TASK predicts that a neutral gold antisite on the palladium site in MgPd2Au5 [#55] (calculated in a cell of 32 atoms) has a mean density of states in a window of roughly ±0.4 eV centred on E_F of 0.235 states/eV per atom.
mBEEF gives MgY3Sc3Se8 [#166] a mean density of states in a window of roughly ±0.4 eV centred on E_F of 0.299 states/eV per atom.
SOGGA11 predicts that HfCo2Ga [Fm-3m] has a mean density of states in a window of roughly ±0.4 eV centred on E_F of 0.621 states/eV per atom, a spin polarization near E_F of 30.16 % and a maximum local spin moment of 0.559 Bohr magnetons.
rVV10 gives antimony replacing selenium (site 3 of 7) in Zr2Pt2SSe7 [#156] (on 1 of 21 sublattice sites) a mean density of states in a window of roughly ±0.4 eV centred on E_F of 0.257 states/eV per atom.
SG4 predicts that YNi4Si [#65] has a mean density of states in a window of roughly ±0.4 eV centred on E_F of 0.636 states/eV per atom.
r²SCAN+D3(BJ)-ATM predicts that silver replacing zinc in Sc4Ru2ZnGa [#166] (on 1 of 4 sublattice sites) has a mean density of states in a window of roughly ±0.4 eV centred on E_F of 0.511 states/eV per atom.
HISS predicts that Hf substituting for Ta (site 1 of 2) in 1T'-TaTe2 [C2/m] (1 in 9) has a mean density of states in a window of roughly ±0.4 eV centred on E_F of 0.288 states/eV per atom.
MS-PBEl gives indium replacing molybdenum in NbMoSi2C4 [#156] (on 1 of 4 sublattice sites) (remark: doubtful: the average over energy may be far from the value at the Fermi level itself, and can even change the other way) a mean density of states in a window of roughly ±0.4 eV centred on E_F of 0.405 states/eV per atom.